Nb5Ga (P2/m), -0.75% uniaxial strain along [100] / r2SCAN / DOS near EF (about ±0.2 eV): 0.855 states/eV per atom